Simulation summary

[r2SCAN+rVV10] CaRh₃Ge₇ (No. 167), (112̄0) face: γ_surf = 1.46 J/m²
[r2SCAN+rVV10] RbIO3 (R3m), (21-31) surface: γ_surf = 0.42 J/m²
[r2SCAN] Sr5Al6 (P-6m2), (0001) surface: γ_surf = 0.60 J/m²
[r2SCAN] La2GaN3 (C2/c), (100) surface: γ_surf = 1.22 J/m²
[r2SCAN] VPtAl (P63/mmc), (10-13) surface: γ_surf = 1.74 J/m²
[PBEsol] Ti₃TlN (No. 221), (3 1 0) face: γ_surf = 2.06 J/m²
[r2SCAN+rVV10] C₈N₂F₄ (No. 5), (2 2 1̄) face (remark: may be polar): γ_surf = 0.16 J/m²
[PBEsol] BaAg₃Al₅ (No. 63), (0 2 1) face: γ_surf = 1.02 J/m²
[r2SCAN] HgGaSbTe (I212121), (110) surface: γ_surf = 0.36 J/m²
[r2SCAN+rVV10] HfBeBi (No. 129), (1 1 2) face (remark: perhaps lowered by a distortion): γ_surf = 0.37 J/m²
[r2SCAN] CdGa₄As₄S (No. 8), (1 1 4̄) face: γ_surf = 0.64 J/m²
[r2SCAN] La2InN (Cmcm), (130) surface: γ_surf = 0.81 J/m²
[r2SCAN] RePd (No. 123), (1 0 3) face: γ_surf = 2.29 J/m²
[r2SCAN+rVV10] cubic CdS (No. 216), (1 0 0) face: γ_surf = 0.74 J/m²
[r2SCAN] Cu2MgGeSeS3 (Cm), (221) surface: γ_surf = 0.57 J/m²
[r2SCAN] Co₃ZnN (No. 221), (1 1 1) face: γ_surf = 1.83 J/m²
[r2SCAN+rVV10] Al₂GeTe (No. 122), (2 1 1) face: γ_surf = 0.85 J/m²
[r2SCAN] Pd₁₃Te₂ (No. 12), (2 0 1̄) face: γ_surf = 1.19 J/m²
[r2SCAN] MgRu₂Sb (No. 225), (3 3 1) face: γ_surf = 1.91 J/m²
[r2SCAN] Na₃AlAs₂ (No. 72), (1 2 1) face: γ_surf = 0.41 J/m²
[r2SCAN] Rh₃CuAl₂ (No. 123), (0 0 1) face: γ_surf = 2.17 J/m²
[r2SCAN+rVV10] AgHgSbSe2 (P21/m), (110) surface (remark: perhaps lowered by a distortion): γ_surf = 0.23 J/m²
[r2SCAN] ScHf (No. 187), (112̄0) face: γ_surf = 1.63 J/m²
[r2SCAN] Tm3InN (Pm-3m), (211) surface: γ_surf = 1.54 J/m²